Computed values

* HfO2(10-1) (P21/c)/NiAl(110) (Pm-3m) interface: r2SCAN+rVV10 (remark: this method missed its lab check) out-of-plane optical permittivity ε∞,⊥ of the film 4.43
* YScO3(100) (Pnma)/Pt(110) (Fm-3m) interface: r2SCAN+rVV10 (remark: this method missed its lab check) out-of-plane optical permittivity ε∞,⊥ of the film 4.43
* HfO2(001) (P42/nmc) (distorted by relaxation)/NiSi(001) (Pnma) interface: r2SCAN+rVV10 (remark: this method missed its lab check) out-of-plane optical permittivity ε∞,⊥ of the film 4.61
* Fd-3m C(100) on Fm-3m Ir(100), which rearranged: r2SCAN+rVV10 (remark: this method missed its lab check) out-of-plane optical permittivity ε∞,⊥ of the film 5.83
* AlGaN2(100) (Pmc21)/MoO2(101) (P42/mnm) interface: r2SCAN+rVV10 (remark: this method missed its lab check) out-of-plane optical permittivity ε∞,⊥ of the film 4.75
* La2SiO5(100) (P21/c)/WSi2(001) (I4/mmm) interface: r2SCAN+rVV10 (remark: this method missed its lab check) out-of-plane optical permittivity ε∞,⊥ of the film 3.68
* BaF2(110) (Fm-3m)/SrRuO3(100) (Pnma) interface: r2SCAN+rVV10 (remark: this method missed its lab check) out-of-plane optical permittivity ε∞,⊥ of the film 2.30